Compound; Symmetry; Functional; Result; measured
SSi₂Ti₆; P6̄2m; r2SCAN; "lightness in the CIE L*a*b* color space 77; CIE a* 9; colour coordinate b* 2; chroma C* 9"; -
O₆Pd₂Sb; P4₂/mnm; r2SCAN; product of resistivity and electron mean free path along the least favourable axis 51.2 ×10⁻¹⁶ Ω m²; -
Au₂BiRb₄Sb; Amm2; r2SCAN+rVV10; "C11 23.6 GPa; C12 5.2 GPa; C13 18.5 GPa; C22 36.0 GPa; C23 11.8 GPa; C33 36.4 GPa"; -
CoMoTa; Ima2; r2SCAN; DOS at EF with SOC 0.99 per eV per atom; -
NbS₃; P2₁/m; HSE06; computed bandgap 0.0 eV; NbS3 (type II, P21/m): band gap = 0.38 eV (Peierls gap 2Δ of the charge-density-wave state)
NaRbSe; P4/nmm; r2SCAN+rVV10; V/N 30 Å^3/atom; -
CeO₆V₂Zr; R3; r2SCAN+U; "mean atoms-in-molecules (AIM) basin volume for Ce 17.3 Å^3; mean atoms-in-molecules (AIM) basin volume for Zr 10.7 Å^3; mean atoms-in-molecules (AIM) basin volume for V 8.8 Å^3; mean atoms-in-molecules (AIM) basin volume for O 12.7 Å^3"; -
Ni₈Pt₂Ru; P1̄; r2SCAN + spin-orbit coupling; "m_orb(Ru) for M ∥ [−0.71 1 0.08] 0.032 μ_B; m_orb(Pt) for M ∥ [−0.71 1 0.08] 0.100 μ_B; m_orb(Ru) for M ∥ [1 0.78 0.33] 0.033 μ_B; m_orb(Pt) for M ∥ [1 0.78 0.33] 0.098 μ_B"; -
Ga₃NiZr₃; C2/m; r2SCAN; "interband ε2 at 0.5 eV 78; interband ε2 at 0.75 eV 46; interband ε2 at 1 eV 30; interband ε2 at 1.25 eV 21; interband ε2 at 1.5 eV 20; interband ε2 at 2 eV 15"; -
Ga₂O₇Pt₂; Fd3̄m; r2SCAN; "n-type DOS effective mass 2.3 m₀; effective density of states for electrons at room temperature 8.5e+19 cm^-3; energy offset of the second conduction band from the first 0.15 eV; effective mass (holes) 3.4 m₀; valence-band density-of-states effective mass 6.2 m₀; effective density of states at the valence band edge at room temperature 3.8e+20 cm^-3"; -
AlGa₈; I4/mmm; r2SCAN; "Ga 4s orbital occupancy per atom 1.2; occupied Ga 4s band center relative to the Fermi level -5.27 eV; Ga 4p orbital occupancy per atom 1.8; occupied Ga 4p band center relative to the Fermi level -4.40 eV; Al 3p orbital occupancy per atom 1.8; occupied Al 3p band center relative to the Fermi level -4.55 eV"; -
Ca₂CoGe₄Ru₃; P4̄m2; r2SCAN; "Ge 4p orbital occupancy per atom 3.0; occupied Ge 4p band center relative to the Fermi level -3.34 eV"; -